Ni6Mg5Si [Immm] by r2SCAN meta-GGA → CIELAB lightness 76, a* 5, CIELAB b* 3, metric chroma C*_ab 6
Pd4NiTi5 [P4/mmm] by r2SCAN meta-GGA → CIELAB lightness 75, a* 3, CIELAB b* 3, metric chroma C*_ab 5
BiPdSb [F-43m] by r²SCAN+rVV10 → CIELAB lightness 84, a* -5, CIELAB b* -4, metric chroma C*_ab 6
ZnRh [Pm-3m] by r2SCAN meta-GGA → CIELAB lightness 73, a* -2, CIELAB b* -5, metric chroma C*_ab 6
Zn5Am [P6/mmm] by r2SCAN meta-GGA → CIELAB lightness 80, a* 3, CIELAB b* -1, metric chroma C*_ab 3
GaInAu2Sr [I-4m2] by r2SCAN meta-GGA → CIELAB lightness 87, a* -3, CIELAB b* 10, metric chroma C*_ab 10
Ru3TiSc2 [P4/mmm] by r2SCAN meta-GGA → CIELAB lightness 76, a* -1, CIELAB b* 1, metric chroma C*_ab 1
ZnAuRhTi [P4mm] by r2SCAN meta-GGA → CIELAB lightness 76, a* 4, CIELAB b* 2, metric chroma C*_ab 4
Zn4Au2La3 [C2/m] by r2SCAN meta-GGA → CIELAB lightness 84, a* -2, CIELAB b* 11, metric chroma C*_ab 11
Ga8Pd2Ir [C2/m] by r2SCAN meta-GGA → CIELAB lightness 81, a* 1, CIELAB b* 3, metric chroma C*_ab 3
Ir5YSi2 [Immm] by r2SCAN meta-GGA → CIELAB lightness 78, a* 0.00, CIELAB b* 3, metric chroma C*_ab 3
AlPt5Nb [P4/mmm] by r2SCAN meta-GGA → CIELAB lightness 81, a* 0.00, CIELAB b* -5, metric chroma C*_ab 5